DFT results

Co<sub>5</sub>Ni (P2/m) (-1.5% biaxial strain in the (001) plane) was studied in WC, where its density of states within about 0.2 eV of the Fermi energy equals 1.065 states/eV per atom, its near-E<sub>F</sub> spin polarization equals -69.93 % and its maximum local spin moment equals 1.672 Bohr magnetons.